| formula | symmetry | case | functional | modulus of rigidity [GPa] | elastic modulus [GPa] | experiment |
|---|---|---|---|---|---|---|
| Pu<sub>2</sub>O<sub>2</sub>S | P-3m1, trigonal | - | r²SCAN | 45 | 118 | - |
| WC-type CrC | - | - | GGA-PBE | 245 | 595 | - |
| Be<sub>3</sub>N<sub>2</sub> | P6<sub>3</sub>/mmc, hexagonal | - | GGA-PBE | 174.5 | 411 | - |
| Ta<sub>3</sub>W<sub>5</sub>B<sub>7</sub> | Amm2, orthorhombic | - | r²SCAN | 221 | 541 | - |
| YPt<sub>2</sub>Si<sub>2</sub> | P4/nmm, tetragonal | - | r²SCAN | 40.1 | 111 | - |
| VWPt2 | Pmm2 | - | r²SCAN | 148.1 | 380 | - |
| CaAl<sub>2</sub>Si<sub>2</sub> | P-3m1, trigonal | - | r²SCAN | 47 | 115 | - |
| RbHgScF<sub>6</sub> | Pmmm, orthorhombic | nonmagnetic calculation | r²SCAN+rVV10 | 24.8 | 66.4 | - |
| Ta<sub>2</sub>O<sub>4</sub>ICl | C2/m, monoclinic | - | r²SCAN+rVV10 | 39 | 95 | - |
| Nd<sub>2</sub>FeOs<sub>3</sub>B<sub>4</sub> | C2, monoclinic | - | GGA-PBE | 59 | 160 | - |
| KMgSn | P4/nmm | - | r²SCAN | 10 | 26 | - |
| CsZnPdF₅ | Imma | - | r²SCAN+rVV10 | 15 | 40 | - |
| LaNi<sub>2</sub>Si<sub>5</sub> | P4mm, tetragonal | - | r²SCAN | 72 | 182 | - |
| SrRuZn<sub>2</sub> | R-3m, rhombohedral | nonmagnetic calculation | r²SCAN | 33 | 86 | - |
| CsAu | P6<sub>3</sub>/mmc, hexagonal | - | r²SCAN+rVV10 | 8.7 | 23.2 | - |
| CsUS3 | R-3 | - | r²SCAN+rVV10 | 10 | 26 | - |
| AgBiOBr<sub>2</sub> | P2<sub>1</sub>/m, monoclinic | - | r²SCAN+rVV10 | 20 | 52 | - |
| Al(OH)F2 | C2/c | - | r²SCAN | 75 | 165 | - |
| Lu<sub>2</sub>CI | P6<sub>3</sub>/mmc, hexagonal | - | r²SCAN | 58 | 140 | - |
| NaZn<sub>4</sub>As<sub>3</sub> | R-3m, rhombohedral | - | r²SCAN+rVV10 | 31 | 78 | - |
| V2SiB2 | P63/mmc | - | r²SCAN | 101 | 260 | - |
| Pb<sub>3</sub>ZrTi<sub>2</sub>O<sub>9</sub> | Pmm2, orthorhombic | - | r²SCAN | 44 | 113 | - |
| Cr<sub>2</sub>N | Pnnm, orthorhombic | - | GGA-PBE | 130 | 325 | Cr2N (hexagonal, P-31m): Young's modulus 313.8 GPa |
| NaAu<sub>2</sub>Sn | Cmcm, orthorhombic | - | r²SCAN | 13 | 36 | - |
| Lu<sub>3</sub>TlC | Pm-3m, cubic | - | r²SCAN | 82 | 191 | - |
| Rb<sub>2</sub>Tl<sub>8</sub>S<sub>5</sub> | I422, tetragonal | - | r²SCAN+rVV10 | 12 | 30 | - |
| TaV<sub>4</sub>SnC<sub>3</sub> | Pmn2<sub>1</sub>, orthorhombic | - | GGA-PBE | 105 | 267 | - |
| LuScS<sub>3</sub> | Pnma, orthorhombic | - | r²SCAN | 40 | 102 | - |
| LuIr<sub>3</sub> | P6<sub>3</sub>/mmc, hexagonal | - | GGA-PBE | 63.3 | 173 | - |
| UCoNiSi<sub>2</sub> | P4/nmm, tetragonal | - | r²SCAN | 89 | 225 | - |
| EuAuGe | Imm2 | - | r²SCAN | 39 | 100 | - |
| W3Ni3SiP2 | P-62m | - | r²SCAN | 105.1 | 279 | - |